First-principles data

According to PBEsol, a Se atom occupying a Pd lattice site in kotulskite (PdTe) (substituted fraction x = 1/16) has a mean density of states in a window of roughly ±0.4 eV centred on EF of 0.518 states/eV per atom.

At the PBEsol level, a S atom occupying a Se lattice site (3-fold site) in Cs₂BaCd₂Se₄ (C2/m, monoclinic) (substituted fraction x = 1/12) shows a substitutional energy of -0.02 eV.